Al₂Ba₂GaIn₅ in P4̄m2 | DFT (LDA) (remark: doubtful: it includes the strain energy of another functional's geometry) | enthalpy of mixing ΔH_mix from the P4̄m2 end members Ba₂In₅Al₃ and Ba₂In₅Ga₃ -3.734 meV atom⁻¹